First-principles data

LDA predicts that Ru2RhNi2Ga5 (R-3m) (+1% uniaxial strain along [0001], other dimensions held) has a near-Fermi-level density of states (DOS, window half-width ≈ 0.2 eV) of 0.412 states/eV per atom, an energy difference ΔE with respect to the unstrained lattice of 1.155 meV/atom and a tension-positive uniaxial stress of 3.093 GPa.
HSE06 gives HgBiP (R3m) (remark: doubtful: it relaxed to a cell whose proportions differ from the given one's by over 8%) a lowest zone-center optical phonon frequency (negative if imaginary) of 16.35 cm^-1.
PET-OMAD-S+D3(BJ) (machine-learned potential) predicts that BaGeAs2O8 (C2/m) (+1.6% biaxial strain in the (001) plane, other dimensions held) has an energy difference ΔE with respect to the unstrained lattice of 4.394 meV/atom and a half-trace of the in-plane stress tensor (compression negative) of 3.104 GPa.
MACE-MPA-0 (machine-learned potential) gives Ca2Pd2Ag (C2/c) an incompressibility of 53 GPa.